| Crystal | Space group | Method | Electron band mass [m0] |
|---|---|---|---|
| B$_{3}$N$_{2}$P | I-4m2, #119 | GAM | 0.48 |
| NaScSTe | Cc, #9 | WC | 0.73 |
| Mg$_{2}$Zn$_{4}$S$_{2}$Te$_{3}$Se | C2, #5 | LDA | 0.13 |
| KLi$_{2}$Bi | Pmmn, #59 | r²SCAN | 0.16 |
| SrCaPd$_{2}$O$_{6}$ | Amm2, #38 | PBEsol | 1.09 |
| BeOsSi | I4mm, #107 | N12 | 0.56 |
| HgZn$_{3}$Te$_{4}$ | P3m1, #156 | r²SCAN | 0.08 |
| Zr$_{2}$PtS$_{6}$ | P-3m1, #164 | LAK | 0.67 |